Crystal; Space group; System; Theory; Result
yttrium gallium aluminum nitride YGaAl2N4; Pm, No. 6; -; r2SCAN; mean distance d_avg of the 4 nearest atoms from the Y site 2.193 Å
tantalum phosphide TaP; P-6m2, No. 187; fixed MoP cell; PBE; "electronic DOS in a window of about ±0.2 eV centered on the Fermi energy 0.154 states/eV per atom; average band velocity magnitude at EF 4.518 10⁵ m/s"
W4Se7Te; Cm; +2.4% biaxial strain in the (100) plane; PBE+D3(BJ); mean atomic volume 21.2 Å³ per atom
Au2PbPSb; Amm2, No. 38; uniaxial ε_[010] = +3.6%, ε⊥ = 0; PBEsol; "nearest-neighbor distance averaged over all atoms 2.496 Å; minimum first-shell distance around Sb 2.512 Å; longest Sb–neighbour distance in the first coordination sphere 2.578 Å"
NaTaOH3; P-1, No. 2; -; PBE; computed energy gap 0.00 eV
Cd2BeS2Se; Imm2, No. 44; -; PET-MAD-S 1.6 (machine-learned potential); lowest zone-center optical phonon frequency (negative if imaginary) 57.08 cm⁻¹
PtS2; P-3m1; +2% biaxial strain in the (0001) plane; PBE+D3(BJ); perpendicular strain ε⊥ along the (0001) normal -2.912 %
scandium lead sulfide Sc2PbS4; Pnma, No. 62; -; r2SCAN; average electron effective mass 0.69 mₑ
calcium bismuth tantalum oxide Ca2BiTaO6; I4/m, No. 87; fixed Sr2BiTaO6 cell; PBE; computed smallest direct gap 2.610 eV
indium sulfide InS; -; atomically thin sheet; WC; lowest zone-center optical phonon frequency (negative if imaginary) 39.84 cm⁻¹
ordered Hg0.5Zn0.5S; P63mc, No. 186; under uniaxial strain of +0.8% in the [11-20] direction; PBEsol; "strain energy 0.260 meV per atom; uniaxial tensile stress (negative in compression) 0.466 GPa"
Hf2CN; C2/m, No. 12; R-3m site ordering; PET-OMat-S (machine-learned potential); ΔE vs. C2/m order -6.594 meV per atom